DFT results

Q: What does ωB97M-V//ωB97X-D3(BJ) give for gaseous Pt(CH2)(CH3)(cod) (cod: 1,5-cyclooctadiene)?
A: The ground-state spin multiplicity is 2.

Q: What does ωB97M-V//ωB97X-D3(BJ) give for gaseous Si(SiH3)⁻ (anion of: (silyl)silicon)?
A: The spin multiplicity of the ground state is 3.

Task: estimate the ωB97M-V//ωB97X-D3(BJ) result for gaseous TiCp(OMe) (name: (cyclopentadienyl)(methoxo)titanium).
Answer: spin multiplicity of the ground state 3

Task: estimate the ωB97M-V//ωB97X-D3(BJ) result for gaseous Co(acac)2 (acac: acetylacetonate).
Answer: ground-state spin multiplicity 4

Task: estimate the ωB97M-V//ωB97X-D3(BJ) result for gaseous CrO(OH)⁻ (anion of: hydroxooxochromium).
Answer: spin multiplicity of the ground state 5

Task: estimate the ωB97M-V//ωB97X-D3(BJ) result for gaseous dmap⁺ (rearranged, cation of: 1-dimethylamino-2-propoxyl radical).
Answer: spin multiplicity of the ground state 1

Task: estimate the ωB97M-V//ωB97X-D3(BJ) result for gaseous Mo(SiClF2)Cl4.
Answer: ground-state spin multiplicity 2

Q: What does ωB97M-V//ωB97X-D3(BJ) give for gaseous FeBr2⁻ (anion of: iron dibromide)?
A: The spin multiplicity of the ground state is 4.

Task: estimate the ωB97M-V//ωB97X-D3(BJ) result for gaseous W(N(SiH3)2)Cl4.
Answer: ground-state spin multiplicity 2

Q: What does ωB97M-V//PBE0-D3(BJ) give for gaseous Ru(CO)4(PMe3)?
A: The ground-state spin multiplicity is 1.

Task: estimate the ωB97M-V//ωB97X-D3(BJ) result for gaseous Cu(NH2)(acac)⁻ (anion of: (acetylacetonato)(amido)copper).
Answer: spin multiplicity of the ground state 1

Q: What does ωB97M-V//ωB97X-D3(BJ) give for gaseous WO2Cl?
A: The ground-state spin multiplicity is 2.

Task: estimate the ωB97M-V//ωB97X-D3(BJ) result for gaseous Mn(CO)3⁺ (cation of: tricarbonylmanganese).
Answer: spin multiplicity of the ground state 5

Task: estimate the ωB97M-V//ωB97X-D3(BJ) result for gaseous TaH2Cp2.
Answer: ground-state spin multiplicity 2

Task: estimate the ωB97M-V//ωB97X-D3(BJ) result for gaseous PtCl4⁻ (anion of: platinum tetrachloride).
Answer: spin multiplicity of the ground state 2

Q: What does ωB97M-V//ωB97X-D3(BJ) give for gaseous Cu(OEt)⁺ (cation of: ethoxocopper)?
A: The spin multiplicity of the ground state is 2.

Task: estimate the ωB97M-V//ωB97X-D3(BJ) result for gaseous VF4⁻ (anion of: vanadium tetrafluoride).
Answer: spin multiplicity of the ground state 3

Q: What does ωB97M-V//ωB97X-D3(BJ) give for gaseous HfBr2⁻ (anion of: hafnium dibromide)?
A: The spin multiplicity of the ground state is 2.

Task: estimate the ωB97M-V//ωB97X-D3(BJ) result for gaseous BH(OMe)⁻ (anion of: hydrido(methoxo)boron).
Answer: spin multiplicity of the ground state 1

Q: What does ωB97M-V//PBE0-D3(BJ) give for gaseous Ge(NMe2)?
A: The ground-state spin multiplicity is 2.

Q: What does ωB97M-V//ωB97X-D3(BJ) give for gaseous WCl5(SMe2)⁻ (anion of: pentachloro(dimethyl sulfide)tungsten)?
A: The spin multiplicity of the ground state is 3.

Task: estimate the ωB97M-V//ωB97X-D3(BJ) result for gaseous RhOBr2 (name: dibromooxorhodium).
Answer: spin multiplicity of the ground state 2

Q: What does ωB97M-V//ωB97X-D3(BJ) give for gaseous Fe(NO)⁺ (cation of: nitrosyliron) (remark: spin-contaminated)?
A: The spin multiplicity of the ground state is 3.

Task: estimate the ωB97M-V//ωB97X-D3(BJ) result for gaseous Mo(CO)2(PF3)⁺ (cation of: dicarbonyl(trifluorophosphine)molybdenum).
Answer: spin multiplicity of the ground state 2

Task: estimate the ωB97M-V//PBE0-D3(BJ) result for gaseous MnF3.
Answer: ground-state spin multiplicity 5

Task: estimate the ωB97M-V//ωB97X-D3(BJ) result for gaseous MoO(SiCl3)Cl2.
Answer: ground-state spin multiplicity 2

Q: What does ωB97M-V//PBE0-D3(BJ) give for gaseous MnCp(CO)2(thf) (thf: tetrahydrofuran)?
A: The ground-state spin multiplicity is 1.

Q: What does ωB97M-V//ωB97X-D3(BJ) give for gaseous MoCl4(OiPr)⁺ (cation of: tetrachloro(isopropoxo)molybdenum) (remark: the ion is at best metastable)?
A: The spin multiplicity of the ground state is 1.

Task: estimate the ωB97M-V//ωB97X-D3(BJ) result for gaseous MoCl(PMe3)2 (name: chlorobis(trimethylphosphine)molybdenum).
Answer: spin multiplicity of the ground state 4

Task: estimate the ωB97M-V//PBE0-D3(BJ) result for gaseous TiBr.
Answer: ground-state spin multiplicity 4

Q: What does ωB97M-V//ωB97X-D3(BJ) give for gaseous W(OSiH2OSiH2OSiH2Cl)Cl4?
A: The ground-state spin multiplicity is 2.

Q: What does ωB97M-V//ωB97X-D3(BJ) give for gaseous Rh(MeCp)(C2H4)⁺ (cation of: (ethylene)(methylcyclopentadienyl)rhodium)?
A: The spin multiplicity of the ground state is 2.